First-principles data

formula, symmetry, case, functional, remark, result
orthorhombic InSb₃S₆, Cmc2₁, "freestanding sheet, 2 layers", r2SCAN+D3(BJ), -, cleavage energy 0.4 J m-2
WVO4, Pmn21, "(100) surface, 5.6 Å film", HSE06, doubtful: it includes the strain energy of another functional's geometry, surface energy γ 1.0 J m-2
tetragonal Pt, I4/mmm, "substitutional Be, 1 in 36", r2SCAN+SOC, -, DOS within ~0.4 eV of E_F 1.255 states/eV per atom
TiV5Sn2, P-4m2, "Ge substituting for Sn, 1 in 8", SG4, -, ΔE_sub -0.9 eV
trigonal Sr₃TiFe₂O₉, P-3m1, "Ni replacing Fe, 1 in 6", r2SCAN-L, doubtful: it includes the strain energy of another functional's geometry, ΔE_sub 1.5 eV
orthorhombic Mg₂Zn₃S₅, Imm2, "F replacing S (next to 3 Mg and 1 Zn), 1 in 15", HSE06, -, computed maximum bandgap in the neighbourhood of the Fermi energy 1.670 eV; computed HOMO-LUMO gap 0.623 eV; net spin magnetisation per cell 1 μ_B; largest single-site spin moment (m_max) 0.157 μ_B
hexagonal HfZrAl, P6₃/mmc, -, PBEsol, -, B_0 114 GPa
CsNa2As, Pmmn, "Li substituting for Na, 1 in 16", HSE06, -, ΔE_sub -0.2 eV
orthorhombic MgCd₂S₃(100) surface, Cmc2₁, 12.2 Å film, r2SCAN+D3(BJ), -, surface energy γ 0.6 J m-2
RbScS2, R-3m, "(11-20) surface, 9.5 Å film", LDA, -, ionization energy 4.5 eV
tetragonal Mn₆CoPt, P4/mmm, "Fe replacing Co, 1 in 4", PBEsol, doubtful, DOS within ~0.4 eV of E_F 0.922 states/eV per atom; spin polarization near E_F -4.38 %; net spin magnetisation per cell 8.777 μ_B; largest single-site spin moment (m_max) 2.574 μ_B
trigonal Sr₃CaAl₈, P3m1, "La replacing Sr (next to 12 Al and 4 Sr), 1 in 9", WC, -, DOS within ~0.4 eV of E_F 0.501 states/eV per atom